| crystal | space group | functional | result |
|---|---|---|---|
| TiAgF$_6$ | P$\bar{1}$ | HISS | net magnetic moment μ 0.12 μB/atom |
| Cu$_2$CdZrS$_2$Se$_2$ | Fmm2 | DFT (r2SCAN) | ρ 5.036 g/cm³; mean NN distance 2.387 Å; lattice parameter a 8.054 Å; lattice constant b 8.136 Å; lattice parameter c 11.13 Å; mean bond length between the Zr site and its 4 nearest neighbours 2.495 Å |